{"compound": "elementary step CCO* + * → CO* + C* on W(110)", "method": "harmonic transition-state theory on optB88-vdW//rev-vdW-DF2", "remark": "the same calculation in rev-vdW-DF2 missed its lab check on barriers", "log10 of the rate constant of the forward reaction in s⁻¹ at 200 °C": 5.6, "log10 of the rate constant of the forward reaction in s⁻¹ at 300 °C": 7.0, "log10 of the rate constant of the forward reaction in s⁻¹ at 400 °C": 8.0, "log10 of the reverse rate coefficient in s⁻¹ per surface site at 300 °C, for unit coverages of the reacting species": 4.2}
{"compound": "conversion of cyclo[CH(SiI2)CHCHCHCH](ads) to Cp(ads) and SiI2(ads) on TiSi(210) terminated by silicon (cell setting b < c < a)", "method": "harmonic transition-state theory on RPBE//rev-vdW-DF2", "remark": "close to its periodic image, so may depend on the cell's size; the saddle is mainly another motion than the bond's breaking; further bonds break past the saddle", "log10 of the rate constant of the forward reaction in s⁻¹ at 200 °C": 11.8, "log10 of the rate constant of the forward reaction in s⁻¹ at 300 °C": 12.0, "log10 of the rate constant of the forward reaction in s⁻¹ at 400 °C": 12.2}
{"compound": "reaction Co(iPr-amd)2* + H* → Co(iPr-amd)* + HiPr-amd* on Co/Si-terminated CoSi(100)", "system": "HiPr-amd: N,N'-diisopropylacetamidine, iPr-amd: N,N'-diisopropylacetamidinate", "method": "harmonic transition-state theory on r2SCAN+rVV10//rev-vdW-DF2", "remark": "the same calculation in rev-vdW-DF2 missed its lab check on barriers; the energy of spin polarization is rev-vdW-DF2's; close to its periodic image, so may depend on the cell's size; the barrier may be far too high, as the path may not begin at the reactant's lowest pose; the slab's lower magnetic state isn't used", "log10 of the forward rate constant in site⁻¹ s⁻¹ at 200 °C and unit coverages": -0.8, "log10 of the forward rate constant in site⁻¹ s⁻¹ at 300 °C and unit coverages": 1.6, "log10 of the forward rate constant in site⁻¹ s⁻¹ at 400 °C and unit coverages": 3.3, "log10 of the reverse rate coefficient in s⁻¹ per surface site at 300 °C, for unit coverages of the reacting species": -3.3}
{"compound": "the reaction Ru(PF3)2* → Ru(PF3)* + PF3* on Ru/Si-terminated CsCl-type RuSi(110)", "method": "harmonic transition-state theory on optB88-vdW//rev-vdW-DF2", "remark": "the same calculation in rev-vdW-DF2 missed its lab check on barriers; an earlier saddle may be higher", "log10 of the rate constant of the forward reaction in s⁻¹ at 200 °C": -0.4, "log10 of the rate constant of the forward reaction in s⁻¹ at 300 °C": 1.9, "log10 of the rate constant of the forward reaction in s⁻¹ at 400 °C": 3.5, "log10 of the reverse rate coefficient in s⁻¹ per surface site at 300 °C, for unit coverages of the reacting species": 4.6}
{"compound": "*WOCl4 + *SiH3 → *WOCl3 + *SiH3Cl on Si-terminated tetragonal-phase WSi2(112)", "method": "harmonic transition-state theory on optB88-vdW//rev-vdW-DF2", "remark": "the same calculation in rev-vdW-DF2 missed its lab check on barriers; further bonds break past the saddle", "log10 of the forward rate constant in site⁻¹ s⁻¹ at 200 °C and unit coverages": -0.6, "log10 of the forward rate constant in site⁻¹ s⁻¹ at 300 °C and unit coverages": 1.5, "log10 of the forward rate constant in site⁻¹ s⁻¹ at 400 °C and unit coverages": 3.0}
{"compound": "H-transfer step from adsorbed CH3NH2 to the Mo(111) surface, CH3NH2* → CH3NH* + H*", "method": "harmonic transition-state theory on r2SCAN+rVV10//rev-vdW-DF2", "remark": "the same calculation in rev-vdW-DF2 missed its lab check on barriers", "log10 of the rate constant of the forward reaction in s⁻¹ at 200 °C": 5.8, "log10 of the rate constant of the forward reaction in s⁻¹ at 300 °C": 7.0, "log10 of the rate constant of the forward reaction in s⁻¹ at 400 °C": 7.8, "log10 of the reverse rate coefficient in s⁻¹ per surface site at 300 °C, for unit coverages of the reacting species": -0.8, "log10 γ at 300 °C, γ = reaction probability per gas-surface collision": 0.0}
{"compound": "the reaction Al(C2H5)Br* → AlBr* + C2H5* on Al-terminated Al3Ta(110)", "method": "harmonic transition-state theory on RPBE//rev-vdW-DF2", "remark": "the saddle has no imaginary mode on a rigid slab", "log10 of the rate constant of the forward reaction in s⁻¹ at 200 °C": 3.9, "log10 of the rate constant of the forward reaction in s⁻¹ at 300 °C": 5.3, "log10 of the rate constant of the forward reaction in s⁻¹ at 400 °C": 6.4}
{"compound": "splitting of chemisorbed MoO2Cl into adsorbed MoOCl and an oxygen adatom on Si-terminated Mo3Si(110)", "method": "harmonic transition-state theory on optB88-vdW//rev-vdW-DF2", "remark": "the same calculation in rev-vdW-DF2 missed its lab check on barriers; the barrier may be far too high, as the path may not begin at the reactant's lowest pose", "log10 of the rate constant of the forward reaction in s⁻¹ at 200 °C": 4.7, "log10 of the rate constant of the forward reaction in s⁻¹ at 300 °C": 6.2, "log10 of the rate constant of the forward reaction in s⁻¹ at 400 °C": 7.2, "log10 of the reverse rate coefficient in s⁻¹ per surface site at 300 °C, for unit coverages of the reacting species": 6.8}
{"compound": "formation of cyclo[CH2CH2CH2CHCH]* and H* from cyclo[CH2CH2CH2CH2CH]* on the NiSi(111) facet with Ni/Si termination", "method": "harmonic transition-state theory on optB88-vdW//rev-vdW-DF2", "remark": "the same calculation in rev-vdW-DF2 missed its lab check on barriers", "log10 of the rate constant of the forward reaction in s⁻¹ at 200 °C": 0.5, "log10 of the rate constant of the forward reaction in s⁻¹ at 300 °C": 2.7, "log10 of the rate constant of the forward reaction in s⁻¹ at 400 °C": 4.3, "log10 of the reverse rate coefficient in s⁻¹ per surface site at 300 °C, for unit coverages of the reacting species": 0.5}
{"compound": "fragmentation of surface-bound SiF3N(CH3)2 into surface-bound N(CH3)2 and SiF3 on the silicon-terminated (10-11) face of MoSi2 in its hexagonal form", "method": "harmonic transition-state theory on optB88-vdW//rev-vdW-DF2", "remark": "the same calculation in rev-vdW-DF2 missed its lab check on barriers; the saddle is mainly another motion than the bond's breaking", "log10 of the rate constant of the forward reaction in s⁻¹ at 200 °C": 4.4, "log10 of the rate constant of the forward reaction in s⁻¹ at 300 °C": 5.5, "log10 of the rate constant of the forward reaction in s⁻¹ at 400 °C": 6.3, "log10 of the reverse rate coefficient in s⁻¹ per surface site at 300 °C, for unit coverages of the reacting species": 3.1, "log10 γ at 300 °C, γ = reaction probability per gas-surface collision": -6.2}
{"compound": "bond-breaking step that turns adsorbed CO2 into adsorbed CO plus oxygen adatom on Al/Rh-terminated RhAl(110)", "method": "harmonic transition-state theory on rev-vdW-DF2", "remark": "this method missed its lab check on barriers", "log10 of the rate constant of the forward reaction in s⁻¹ at 200 °C": 9.4, "log10 of the rate constant of the forward reaction in s⁻¹ at 300 °C": 10.1, "log10 of the rate constant of the forward reaction in s⁻¹ at 400 °C": 10.6, "log10 of the reverse rate coefficient in s⁻¹ per surface site at 300 °C, for unit coverages of the reacting species": -1.4, "log10 γ at 300 °C, γ = reaction probability per gas-surface collision": -2.0}
{"compound": "the reaction Ru(acac)(CO)2* → Ru(acac)(CO)* + CO* on Ru(10-15)", "system": "acac: acetylacetonate", "method": "harmonic transition-state theory on r2SCAN+rVV10//rev-vdW-DF2", "remark": "the same calculation in rev-vdW-DF2 missed its lab check on barriers; the barrier may be too low, as DFT didn't follow the whole path", "log10 of the rate constant of the forward reaction in s⁻¹ at 200 °C": 9.4, "log10 of the rate constant of the forward reaction in s⁻¹ at 300 °C": 9.7, "log10 of the rate constant of the forward reaction in s⁻¹ at 400 °C": 9.9, "log10 of the reverse rate coefficient in s⁻¹ per surface site at 300 °C, for unit coverages of the reacting species": 4.6}
{"compound": "the reaction SiClN(CH3)2* → N(CH3)2* + SiCl* on Si-terminated NiSi2(111)", "method": "harmonic transition-state theory on RPBE//rev-vdW-DF2", "log10 of the rate constant of the forward reaction in s⁻¹ at 200 °C": 11.4, "log10 of the rate constant of the forward reaction in s⁻¹ at 300 °C": 11.8, "log10 of the rate constant of the forward reaction in s⁻¹ at 400 °C": 12.1, "log10 of the reverse rate coefficient in s⁻¹ per surface site at 300 °C, for unit coverages of the reacting species": 10.4}
{"compound": "breakdown of Rh(CH2CHCH2)2 already adsorbed on rhodium (111) into Rh(CH2CHCH2)* and CH2CHCH2*", "method": "harmonic transition-state theory on rev-vdW-DF2", "remark": "this method missed its lab check on barriers", "log10 of the rate constant of the forward reaction in s⁻¹ at 200 °C": 9.2, "log10 of the rate constant of the forward reaction in s⁻¹ at 300 °C": 9.9, "log10 of the rate constant of the forward reaction in s⁻¹ at 400 °C": 10.4, "log10 of the reverse rate coefficient in s⁻¹ per surface site at 300 °C, for unit coverages of the reacting species": 7.7}
{"compound": "dissociation of Mo(NH2)(HF)F3* into Mo(NH2)F3* and HF* on Mo/N-terminated β-Mo2N(001)", "method": "harmonic transition-state theory on RPBE//rev-vdW-DF2", "log10 of the rate constant of the forward reaction in s⁻¹ at 200 °C": 12.7, "log10 of the rate constant of the forward reaction in s⁻¹ at 300 °C": 12.7, "log10 of the rate constant of the forward reaction in s⁻¹ at 400 °C": 12.7}
{"compound": "Ti(CH3)Cl3(ad) + H(ad) → TiCl3(ad) + CH4(ad) on TiSi2(021) (C49 phase, Si termination, a < c < b)", "method": "harmonic transition-state theory on RPBE//rev-vdW-DF2", "remark": "a lower minimum lies just before the saddle; DFT didn't follow the whole path", "log10 of the forward rate constant in site⁻¹ s⁻¹ at 200 °C and unit coverages": 1.4, "log10 of the forward rate constant in site⁻¹ s⁻¹ at 300 °C and unit coverages": 3.1, "log10 of the forward rate constant in site⁻¹ s⁻¹ at 400 °C and unit coverages": 4.3}